[r2SCAN+rVV10] tetragonal (P42/nmc) Hf0.5Zr0.5O2 with Si on 6.25% of the cation sites, clamped to the polar phase's (001) plane at -3% biaxial strain, in its own lowest orientation, one quasi-random Hf15Zr15Si2O64 cell (remark: the tetragonal cell is distorted, and is tetragonal only on average): average effective coordination number of O = 3.0, mean bond length around O = 2.061 Å
[HSE06 ΔSCF on r2SCAN+rVV10 geometries] dimerized Si(100) (2×1) fully covered by NH₂/H pairs, one per dimer, with the NH₂ groups in line along one side of the row, N atom (in C9H24HfN3; bonded to 2 C and Hf; one of 3 alike) of the adsorbed product of the step N-H* + Hf(NEtMe)4 → N-Hf(NEtMe)3* + HNEtMe, surface coverage 0.85 nm⁻² (remark: not checked against measurements; the product may have lower forms): EB(N 1s) − EB(N 1s of N bonded to 2 C and one Hf in gaseous TEMAH) = -1.33 eV
[CCSD(T)//ωB97X-D3(BJ)] gas-phase dissociative ionization e⁻ + AcOMe → CH3CO⁺ + OCH3 + 2 e⁻, parent molecule: methyl acetate: 0 K thermochemical threshold energy = 11.20 eV
[r2SCAN+rVV10//rev-vdW-DF2] CH₃CHCH₂(ads) → CH₃CHCH(ads) + H(ads) on the Ni(111) surface (remark: not checked against measurements): ΔrE for separately adsorbed species = -0.01 eV
[CCSD(T)//PBE0-D3(BJ)] gas-phase reaction ZnCl(OSiMe3) → ZnCl + OSiMe3 (remark: not checked against measurements): reaction enthalpy for bond cleavage at 298 K = 448.6 kJ/mol
[rev-vdW-DF2 with HSE06 band edges] alpha-quartz SiO2 (P3221), Y on Si's site, with the pure elements as reservoirs (remark: not converged with the cell's size; not checked against measurements): formation energy (EF = Eg/2) = 0.51 eV, most stable charge state with the Fermi level at midgap = -1 e
[r2SCAN+rVV10//rev-vdW-DF2] CHNH_ads → CNH_ads + H_ads on silicon-terminated NbSi₂(101̄2) (remark: not checked against measurements): ΔrE for separately adsorbed species = -0.21 eV
[ωB97M-V//ωB97X-D3(BJ)] gas-phase fragmentation of TaCl₂Br⁺ to Br⁺ and neutral TaCl₂ (remark: not checked against measurements; a ground state's spin is unsure): energy change on dissociation at 0 K = 8.29 eV
[ωB97X-D3(BJ)] gas-phase reaction MoF6 + Si(NH2)4 → Mo(NH2)F5 + SiF(NH2)3, second reactant: a molecular model of an amino group; surface modeled: silicon nitride: activation entropy at 298 K and 1 bar relative to the separated reactants on the singlet surface = -183.2 J/(mol K), zero-point energy correction to the activation enthalpy from separated reactants (singlet pathway) = 13.3 kJ/mol
[HSE06 on r2SCAN geometries] amorphous In-Ga-Zn oxide (In:Ga:Zn = 2:1:2), Zn atom (bonded to 5 O; 3.76 Å from the defect) at an O vacancy holding one H (charge -1; as H on metal; the missing O was bonded to 1 In, 1 Ga and 1 Zn; nearest metals Ga at 1.9 Å, Zn at 1.9 Å, In at 2.2 Å, In at 3.5 Å and Ga at 3.5 Å) (remark: such values missed their lab check; a learned potential made the glass; it may ionize in a larger cell; metals trap two of the electrons, and in HSE06 such forms are almost never as stable as charge +1): zinc-67 quadrupolar coupling C_Q = -5.6 MHz
[r2SCAN] amorphous phase of In-Ga-Zn-O with 10:1:1 cation stoichiometry, O atom (bonded to 3 In; 3.47 Å from the defect) at an O vacancy (charge +2; the missing O was bonded to 3 In; nearest metals In at 1.9 Å, In at 2.2 Å, In at 2.6 Å, In at 3.5 Å and In at 3.7 Å) (remark: such values missed their lab check; a learned potential made the glass; the structure isn't a minimum in HSE06; includes a lasting rearrangement of the glass): oxygen-17 quadrupolar coupling C_Q = 4.40 MHz, electric-field-gradient (EFG) asymmetry η = 0.72
[ωB97M-V/SMD//B3LYP-D4] aqueous cleavage of the Si-O bond of SiF3-OB(OH)3⁻ (a cluster model of borosilicate glass) by water (helped by H3PO4), with 3 extra explicit water molecules and 1 M etchant, via an associative route (remark: this method missed its lab check): gas-phase ΔEel part of the activation Gibbs energy at 25 °C = 3.7 kJ/mol, implicit-solvent correction to the activation free energy at 25 °C = 25.1 kJ/mol, ZPE correction to the activation free energy at 25 °C = -3.1 kJ/mol, thermal enthalpy term in the activation free energy at 25 °C = -2.0 kJ/mol, activation entropy term −TΔS‡ at 25 °C = 3.0 kJ/mol